Q: What does r2SCAN+rVV10 with HSE06 band edges give for MoSe2(0001) with an Al5C3N(0001) overlayer?
A: The valence offset (film less substrate) is 0.447 eV and the conduction offset (film less substrate) is 1.35 eV.

Task: estimate the r2SCAN+rVV10 result for I41/amd Mo2N(001) on Ccce AuSn4(010).
Answer: work of separation 1.74 J/m², shortest distance across 2.81 Å and contact potential -0.563 eV

Task: estimate the r2SCAN+rVV10 result for I-42d AgGaTe2(101) on C2/m HgCdO2(100).
Answer: work of separation 0.609 J/m², shortest distance across 1.87 Å and interface dipole 0.510 eV

Task: estimate the r2SCAN+rVV10 with HSE06 band edges result for InOBr on SiH.
Answer: electron barrier from the lower sheet into the upper -1.66 eV

Q: What does r2SCAN+rVV10 with HSE06 band edges give for 1L-SnSb2Te4/1L-TiNBr (remark: unreliable, as it has next to no gap; this method failed a lab check: barrier for holes)?
A: The hole barrier from the lower sheet into the upper is -1.26 eV.

Q: What does r2SCAN+rVV10 give for Ti2O3(11-20) on top of AgYTe2(101) (remark: this method failed a lab check: work of separation)?
A: The work of separation is 1.11 J/m².

Q: What does DFT (r2SCAN) give for wurtsalt ZnZrN2?
A: The density is 6.24 g/cm³, the energy above competing phases is -57 meV/atom and the cohesive energy is 5.31 eV/atom.

Q: What does r2SCAN+rVV10 with HSE06 band edges give for I-43d Bi4Si3O12(100) on I-42d SiO2(110), fit 2?
A: The valence offset (film less substrate) is 1.86 eV and the conduction offset (film less substrate) is -1.13 eV.